| crystal | symmetry | system | theory | result |
|---|---|---|---|---|
| BaLiMg₁₁ | No. 12 | - | r2SCAN+rVV10 | density 2.10 g cm⁻³; formation energy with respect to competing phases 19 meV per atom; cohesive energy Ec 1.88 eV per atom; electronic density of states at the Fermi level N(EF) 0.47 per eV per atom |
| MgAlSi | Pnma | (013) surface | DFT (r2SCAN) | E_surf 0.73 J m⁻² |